Computed values

gas-phase reaction ZnMe(NiPr2) → ZnHMe + iPrN=CMe2 by ωB97M-V//PBE0-D3(BJ) (remark: not checked against measurements) => reaction enthalpy at 298 K 89.1 kJ/mol, Gibbs energy of reaction at 298 K and 1 bar 41 kJ/mol, Gibbs energy of reaction at 500 K and 1 bar 6 kJ/mol, Gibbs energy of reaction at 700 K and 1 bar -29 kJ/mol
gas-phase oxidative addition RhCp(CO) + CH4 → RhH(CH3)Cp(CO) by CCSD(T)//ωB97X-D3(BJ) (remark: the same calculation in ωB97M-V missed its lab check on transition metals' reaction enthalpies) => reaction enthalpy at 298 K -81.0 kJ/mol